Simulation summary

## fcc Al Σ11 (332)[1-10] symmetric tilt grain boundary containing Mg solute, solute on the Al site 0.6 Å away from the interface plane, boundary area of 1.12 nm² per solute atom
r²SCAN results
remark: this method missed its lab check
energy of the segregated solute minus that of the solute on a substitutional site in bulk Al: -0.17 eV